First-principles data

non-crystalline In–Ga–Zn oxide with [In]:[Ga]:[Zn] = 1:4:1, Ga atom (with a share of the trapped electrons; neighbours O at 1.95, 2.01, 2.03 and 2.07 Å; nearest metal Ga at 2.54 Å; 1.68 Å from the defect) at an O vacancy (charge 0; the missing O was bonded to 2 Ga; nearest metals Ga at 1.7 Å, Ga at 1.7 Å, Zn at 2.7 Å, Ga at 2.9 Å and Zn at 3.1 Å) by r2SCAN ΔSCF (remark: not checked against measurements; a learned potential made the glass) -> ΔE$_{B}$(Ga 2p) with respect to the pristine-film Ga average -0.25 eV